Simulation summary

[MACE-MPA-0 (machine-learned potential)] Sc₃Hf₃MnTeSe [P-6]: shear sound speed (polycrystalline) = 2.100 km/s, Debye temperature Θ_D from the average sound velocity = 254.6 K
[PET-OMAD-S (machine-learned potential)] Ca₃La₆BC₂Sn₃ [C2/m]: shear sound speed (polycrystalline) = 2.147 km/s, Debye temperature Θ_D from the average sound velocity = 238.1 K
[PET-MAD-S 1.6 (machine-learned potential)] InAl₅As₆ [Pm]: shear sound speed (polycrystalline) = 3.003 km/s, Debye temperature Θ_D from the average sound velocity = 345.9 K
[PET-OMat-S (machine-learned potential)] Co3Ni3Cu10 [Cmmm]: shear sound speed (polycrystalline) = 2.540 km/s, Debye temperature Θ_D from the average sound velocity = 376.7 K
[PET-OMat-S (machine-learned potential)] Cu₂CoRhAl₇ [C2]: shear sound speed (polycrystalline) = 3.338 km/s, Debye temperature Θ_D from the average sound velocity = 458.5 K
[GGA-PBEsol] Ba3CaSr4Cd8 [R3m]: shear sound speed (polycrystalline) = 1.435 km/s, Debye temperature Θ_D from the average sound velocity = 140.9 K
[PET-OMat-S (machine-learned potential)] CuNi₂AlTe₄ [I-4]: shear sound speed (polycrystalline) = 1.288 km/s, Debye temperature Θ_D from the average sound velocity = 147.9 K
[PET-MAD-S 1.6 (machine-learned potential)] Hf₃V₂W₄ [Immm]: shear sound speed (polycrystalline) = 2.099 km/s, Debye temperature Θ_D from the average sound velocity = 271.2 K
[GGA-PBEsol] MnFeAl [P4/nmm]: shear sound speed (polycrystalline) = 4.094 km/s, Debye temperature Θ_D from the average sound velocity = 600.6 K
[MACE-MPA-0 (machine-learned potential)] Ba₂SrAg₃O₆ [C2/m]: shear sound speed (polycrystalline) = 2.482 km/s, Debye temperature Θ_D from the average sound velocity = 320.7 K
[GGA-PBEsol] Mg5ZnGeO8 [Immm]: shear sound speed (polycrystalline) = 4.747 km/s, Debye temperature Θ_D from the average sound velocity = 727.9 K
[Stillinger-Weber (force field)] Cd₂Zn₃SeSTe₃ [Cm]: shear sound speed (polycrystalline) = 2.146 km/s, Debye temperature Θ_D from the average sound velocity = 237.1 K
[SevenNet-0 (machine-learned potential)] ZrNbTiGe2 [Cmmm]: shear sound speed (polycrystalline) = 2.425 km/s, Debye temperature Θ_D from the average sound velocity = 311.4 K
[PET-OMAD-S+D3(BJ) (machine-learned potential)] KNa₂Au₃AsP [R3m]: shear sound speed (polycrystalline) = 1.519 km/s, Debye temperature Θ_D from the average sound velocity = 182.0 K
[r²SCAN] Y₂FeAl₆ [Fm-3m] (remark: doubtful): shear sound speed (polycrystalline) = 2.994 km/s, Debye temperature Θ_D from the average sound velocity = 377.4 K
[GGA-PBEsol] Mn₃CdGe₂ [P6/mmm]: shear sound speed (polycrystalline) = 2.917 km/s, Debye temperature Θ_D from the average sound velocity = 385.2 K
[PET-OMat-S (machine-learned potential)] RbK₇H₂Cl₂Br₄ [Cm]: shear sound speed (polycrystalline) = 1.804 km/s, Debye temperature Θ_D from the average sound velocity = 184.4 K
[SevenNet-0 (machine-learned potential)] Na₂OsRuF₁₂ [C2]: shear sound speed (polycrystalline) = 1.338 km/s, Debye temperature Θ_D from the average sound velocity = 177.5 K
[SevenNet-l3i5 (machine-learned potential)] Lu₂Cu₂Co₂AsP₃ [C2]: shear sound speed (polycrystalline) = 2.107 km/s, Debye temperature Θ_D from the average sound velocity = 289.5 K
[SevenNet-0 (machine-learned potential)] YMn₃AlGa₃O₁₂ [R-3] (remark: not the ground state): shear sound speed (polycrystalline) = 3.991 km/s, Debye temperature Θ_D from the average sound velocity = 612.1 K
[Stillinger-Weber (force field)] ZnCd₃Hg₄Te₈ [Cm]: shear sound speed (polycrystalline) = 1.571 km/s, Debye temperature Θ_D from the average sound velocity = 163.3 K
[PET-OMat-S (machine-learned potential)] Ce2Ni2Al3Si5 [Cm]: shear sound speed (polycrystalline) = 3.125 km/s, Debye temperature Θ_D from the average sound velocity = 407.2 K
[PET-OMat-S (machine-learned potential)] Fe5Ni3Ir3Ga [C2]: shear sound speed (polycrystalline) = 2.812 km/s, Debye temperature Θ_D from the average sound velocity = 404.3 K
[PET-MAD-S 1.6 (machine-learned potential)] Sc6As4TeS [C2/m]: shear sound speed (polycrystalline) = 3.436 km/s, Debye temperature Θ_D from the average sound velocity = 410.9 K